Ga$_2$InAlAs$_4$ in Pm, #6 was studied in PBE (remark: doubtful: it includes the strain energy of another functional's geometry), where its energy of mixing from InGaAs2 and AlGaAs2 in the R3m structure equals 5.053 meV/atom.